Simulation summary

MgMo₂O₄ (space group Fd3̄m) by r2SCAN+U -> lowest zone-center optical mode frequency found in either magnetic configuration 141 cm^-1, spin-induced phonon frequency shift at the Gamma point 107 cm^-1
CrFe₂O₆V (space group R3) by r2SCAN+U -> lowest zone-center optical mode frequency found in either magnetic configuration 188 cm^-1, spin-induced phonon frequency shift at the Gamma point 44 cm^-1
Mo₂O₄Zn (space group Pnma) by r2SCAN+U -> lowest zone-center optical mode frequency found in either magnetic configuration 81 cm^-1, spin-induced phonon frequency shift at the Gamma point 109 cm^-1
CuF₃Rb (space group I4/mcm) by r²SCAN -> lowest zone-center optical mode frequency found in either magnetic configuration 87 cm^-1, spin-induced phonon frequency shift at the Gamma point 22 cm^-1
K2NiF5 (space group P212121) by r2SCAN+U -> lowest zone-center optical mode frequency found in either magnetic configuration 50 cm^-1, spin-induced phonon frequency shift at the Gamma point 0 cm^-1
Ni₄O₅Zn (space group C2/m) by r2SCAN+U -> lowest zone-center optical mode frequency found in either magnetic configuration 138 cm^-1, spin-induced phonon frequency shift at the Gamma point 29 cm^-1